DFT results

Q: What does DFT (r2SCAN) give for GaCu2Y3 in P-3m1, no. 164?
A: The energy of formation is -0.37 eV/atom.

Task: estimate the DFT (r2SCAN) result for ReTiHf in Imma, no. 74.
Answer: energy of formation -0.38 eV/atom

Q: What does DFT (r2SCAN) give for BaZn2O3 in Cmc21?
A: The energy of formation is -2.02 eV/atom.

Q: What does hybrid DFT (HSE06) give for YLa3O6 in R-3, no. 148?
A: The energy of formation is -3.58 eV/atom.

Q: What does r2SCAN+rVV10 give for In2RhNd in Cmcm, no. 63?
A: The energy of formation is -0.73 eV/atom.

Task: estimate the DFT (r2SCAN) result for Cu4PtZr in F-43m, no. 216.
Answer: energy of formation -0.43 eV/atom

Task: estimate the vdW-DF-cx result for Sn2Sb2Te5 in P-3m1, no. 164.
Answer: energy of formation -0.19 eV/atom

Task: estimate the DFT (r2SCAN) result for Nb3Sb in I-42m, no. 121.
Answer: energy of formation -0.16 eV/atom

Task: estimate the DFT (r2SCAN) result for ordered Ge0.125Si0.875 in P-43m, no. 215.
Answer: energy of formation 0.00 eV/atom

Task: estimate the r2SCAN+U result for inverse spinel Ga2CuO4 in Imma, no. 74.
Answer: energy of formation -1.77 eV/atom
As measured, Ga2CuO4 (Fd-3m) has a formation enthalpy of -1228 kJ/mol, or -1.8182 eV/atom (298 K).

Task: estimate the DFT (r2SCAN) result for Hf6BeBi2 in P-62m.
Answer: energy of formation -0.26 eV/atom

Task: estimate the r2SCAN+rVV10 result for Cd3ClF5 in R-3m, no. 166.
Answer: energy of formation -2.34 eV/atom

Task: estimate the DFT (r2SCAN) result for Ni3Sn-type AlLa3 in P6_3/mmc, no. 194.
Answer: energy of formation -0.26 eV/atom

Q: What does DFT (r2SCAN) give for Nb12Sr14O42N in P-1, no. 2 (spin-restricted)?
A: The energy of formation is -3.13 eV/atom.

Task: estimate the r2SCAN+rVV10 result for WIn31Te16S32 in Cm, no. 8.
Answer: energy of formation -0.58 eV/atom

Q: What does DFT (r2SCAN) give for HfIn16Pb7O40 in Fmm2, no. 42?
A: The energy of formation is -1.60 eV/atom.

Task: estimate the DFT (r2SCAN) result for VAs in Fm-3m, no. 225 (spin-restricted).
Answer: energy of formation -0.20 eV/atom

Q: What does r2SCAN+U+rVV10 give for inverse spinel Al2NiO4 in Imma, no. 74?
A: The energy of formation is -2.77 eV/atom.
Experiment gives Al2NiO4 (Fd-3m) a formation enthalpy of -1915.9 kJ/mol (298 K).

Task: estimate the DFT (r2SCAN) result for Ca11ZnO12F12 in P1, no. 1.
Answer: energy of formation -3.05 eV/atom

Task: estimate the DFT (r2SCAN) result for Ca2Pt8P in Amm2.
Answer: energy of formation -0.79 eV/atom

Q: What does DFT (r2SCAN) give for ZnY2Ge3 in Pnma, no. 62?
A: The energy of formation is -0.73 eV/atom.

Task: estimate the PBE0 result for Ti2Si2O7 in C2/m, no. 12.
Answer: energy of formation -3.01 eV/atom

Q: What does DFT (r2SCAN) give for Fe4NbTi in P-3m1, no. 164?
A: The energy of formation is -0.11 eV/atom.

Q: What does DFT (r2SCAN) give for In3YS6 in R3, no. 146?
A: The energy of formation is -1.13 eV/atom.

Q: What does r2SCANh give for SrBa15Te8O40 in P1, no. 1?
A: The energy of formation is -2.26 eV/atom.

Task: estimate the DFT (r2SCAN) result for Ta8Zn in I4/mmm.
Answer: energy of formation 0.01 eV/atom

Q: What does DFT (r2SCAN) give for Zr2HfN4 in Pnma, no. 62?
A: The energy of formation is -1.76 eV/atom.

Task: estimate the DFT (r2SCAN) result for Pb2Rh in I4/mcm, no. 140.
Answer: energy of formation -0.11 eV/atom

Q: What does r2SCAN+rVV10 give for Ag3PmTe3 in R-3, no. 148?
A: The energy of formation is -0.66 eV/atom.

Task: estimate the DFT (r2SCAN) result for Pd8B in Fm-3m (no spin).
Answer: energy of formation -0.13 eV/atom

Q: What does DFT (r2SCAN) give for L21 GaHfPd2?
A: The energy of formation is -0.75 eV/atom.

Q: What does DFT (r2SCAN) give for VSr2Cl6 in P321, no. 150?
A: The energy of formation is -2.43 eV/atom.